First-principles data

| Compound | Symmetry | Case | Theory | Remark | Result |
|---|---|---|---|---|---|
| Ba7Y3O2 | Cmmm | - | DFT-PBEsol | - | Debye temperature (elastic) 158.4 K |
| ordered Cd$_{0.4}$Mg$_{0.6}$S$_{0.6}$Se$_{0.4}$ | Imm2 | +0.8% biaxial strain in the (010) plane | DFT-r2SCAN | - | effective mass of electrons 0.21 m_e |
| CuSnSb$_2$ | I$\bar{4}$2d | -0.75% biaxial strain in the (001) plane | DFT-r2SCAN | - | density of states within about 0.2 eV of the Fermi energy 0.510 states/eV per atom; strain energy E$_s$ 0.421 meV per atom; direction-averaged in-plane stress σ$_{ip}$ (positive for tension) -0.287 GPa |
| CrPt$_5$ | Pm | +2.4% uniaxial strain along [010] | MS-PBEl | - | net magnetization 0.00 μB per atom |
| CdAg$_2$C$_2$O$_6$ | P$\bar{3}$ | - | DFT-HSE06 | - | theoretical bandgap energy 3.37 eV |
| MnFe$_{14}$Co | Cmmm | +1% uniaxial strain along [100], other dimensions held | DFT-PBEsol | - | net magnetization 2.07 μB per atom |
| Ta$_2$Au | Fmmm | - | MACE-MPA-0 (machine-learned potential) | - | heat of formation -0.08 eV atom⁻¹ |
| CsKMgPb | Amm2 | - | DFT-PBEsol | - | K$_0$ 12 GPa |
| BaSr$_2$AlO$_4$F | I4/mcm | -2.4% biaxial strain in the (110) plane | DFT-HSE06 | - | effective mass of electrons 1.09 m_e |
| CsCl$_3$ | R$\bar{3}$m | - | DFT-PBEsol | - | effective mass of electrons 1.85 m_e |
| hexagonal Laves phase Mn2Co3Ge | P63/mmc | - | DFT-HSE06 | - | heat of formation -0.27 eV atom⁻¹ |
| NaBiSTe | R3m | - | DFT-PBEsol | - | average volume per atom 27.6 Å³/atom |
| Fe$_3$Cu$_5$ | P2/m | at 8 GPa | DFT-HSE06 | - | net magnetization 0.00 μB per atom |
| MnMo3Ga4 | P4/mmm | - | DFT-PBEsol | not the ground state | average volume per atom 14.5 Å³/atom |
| La$_4$IrO$_7$ | C2/m | - | BEEF-vdW | - | density of states within about 0.4 eV of the Fermi energy 0.244 states/eV per atom |
| Y$_3$Sc$_3$Ga$_2$N$_8$ | R3m | - | DFT-PBEsol | - | theoretical bandgap energy 0.32 eV |
| MgIrNiGa | F-43m | - | DFT (LDA) | - | heat of formation -0.42 eV atom⁻¹ |
| SbInO$_3$ | Pnma | +3.6% shear strain between [010] and [001] | DSH | - | theoretical smallest valence-to-conduction band gap at the same k-point 3.530 eV |
| Sr$_4$Hf$_3$O$_{10}$ | I4/mmm | - | DFT-PBEsol | - | theoretical bandgap energy 3.62 eV |
| InB2N3 | P63/m | at 2 GPa | r²SCAN+rVV10 | - | theoretical bandgap energy 2.18 eV |
| MgGa$_2$SnN$_4$ | Pmm2 | -3.6% uniaxial strain along [010], other dimensions held | DFT-HSE06 | - | theoretical smallest valence-to-conduction band gap at the same k-point 1.967 eV; strain energy E$_s$ 15.87 meV per atom; applied uniaxial stress (σ > 0 for tension) -11.43 GPa |
| K₂RbP | P4/mmm, #123 | ordering with P4/mmm symmetry, 67% of pairs unlike | DFT-HSE06 | doubtful: it includes the strain energy of another functional's geometry | ΔE relative to the Fm$\bar{3}$m configuration 245.6 meV per atom |
| Mg2Ag3Cd3 | P-6m2 | - | DFT-r2SCAN | - | density of states within about 0.2 eV of the Fermi energy 0.297 states/eV per atom |
| BaSrMg5Hg5 | Pmmm | on the lattice of BaSrMg5Ag5 | BEEF-vdW | - | density of states within about 0.4 eV of the Fermi energy 0.498 states/eV per atom |